formula	symmetry	case	theory	remark	result
rutile (titanium dioxide)	-	O vacancy defect (VO)	DFT-HSE06	further charges may be stable	zero phonon line (hole capture at charge +1) 3.12 eV; relaxation energy (hole capture at charge +1) 0.78 eV; mean phonon energy (hole capture at charge +1) 81 meV; lower bound on the Huang Rhys factor (hole capture at charge +1) 9.7; classical barrier to nonradiative capture (hole capture at charge +1) 1.75 eV; emission peak if radiative (hole capture at charge +1) 2.34 eV
gallium arsenide (GaAs)	-	vacancy–Cu complex (VAs–CuGa)	DFT-HSE06	-	net spin moment (charge +1) 0 μB; net spin moment (charge -1) 0 μB
PtZnBa3O6	#167	Li on the Zn site (LiZn)	r²SCAN with HSE06 band edges	-	unpaired electrons (charge 0) 1; unpaired electrons (charge -1) 0.00
Gd3MoO7	P212121	(011) surface, ending in half a plane of O over 2 O, O, 3 O, 2 Gd, Gd2Mo2, 2 Gd, 3 O, O, 2 O, 2 O and O, from the bulk band edges	r²SCAN+U	-	ionization potential 5.27 eV
Zn2SnO4	P4122	neutral O vacancy, site 8d at 0.01 0.26 0.76, O-rich	DFT-r2SCAN	-	defect formation energy 4.21 eV
AgYBaSe3(011)	#63	Ag termination above Se	r²SCAN+rVV10	-	filled surface states above valence top 0.33 eV; tensile surface stress averaged over directions 0.8 N/m
chalcopyrite-ordered In0.5Ga0.5As	-	antisite As on the Ga sublattice (AsGa)	r²SCAN+rVV10 with HSE06 band edges	further charges may be stable	unpaired electrons (charge +2) 0.00; unpaired electrons (charge +1) 1; unpaired electrons (charge 0) 0.00
TiSr6O8	#225	Al on the Ti site (AlTi)	DFT-HSE06	-	transition level above valence band (0/-1) 0.89 eV; transition level below conduction band (0/-1) 3.85 eV